Calculated properties

formula  case  method  remark  net GPC (Ir, 100 °C) [atoms/nm²]
thermally driven ALD of Ir on Ir(111) with iridium 2,4-pentanedionate, Ir(C5H7O2)3, followed by O2  doses: 10 Pa for 2 s then 100 Pa for 10 s, with 5 s purges, acac: acetylacetonate  a mean-field microkinetic model on r2SCAN+rVV10//rev-vdW-DF2 (worse than guessing on published processes)  this model missed its lab check; the model has no sink for the precursor's carbon, so any that stays limits growth; no growth of Ir, with solid C favoured; that may be false, as this functional puts deposition too far uphill  0.0055